DFT results

r2SCAN+rVV10 gives a shorted metal-ferroelectric-metal structure of Pca2_1 Hf0.5Zr0.5O2(001) with W(110) as top and bottom electrodes (8 cation planes thick, ordered alloy, bcc W strained to fit the film, abrupt single-domain model, polarization counted from cubic fluorite, with Hf in place of all the outermost cations at its top interface, polarized away from the top interface, at the interface that the polarization points toward) (remark: not checked against measurements) a Hf(film)–W(electrode) contacts per unit interface area of 15.1 per nm², a minimum distance between Hf in the film and W in the electrode of 2.85 angstrom and an average Hf(film)–W(electrode) contact distance of 3.30 angstrom.